aluminum antimonide (F-43m, #216), neutral Al antisite on the Sb site, 32-atom cell, Al-rich / PBE (remark: doubtful) / energy of formation: 1.86 eV
C15 HfFe2 (Fd-3m), neutral Hf vacancy, 24-atom cell, Fe-rich / PBE / energy of formation: 2.37 eV
boron nitride (P-6m2, #187), neutral interstitial N, 48-atom cell, B-rich / rSCAN (remark: doubtful: it includes the strain energy of another functional's geometry) / energy of formation: 8.27 eV
HfTa2NbC4 (C2/m, #12), neutral Hf antisite on the Ta site, 32-atom cell, from the pure elements / r²SCAN+SOC (remark: doubtful: it includes the strain energy of another functional's geometry) / energy of formation: -0.80 eV